Computed values

1. Mn2CuAs2O8 (P-1): DFT-HSE06 (remark: doubtful) CBM effective mass 5.26 m₀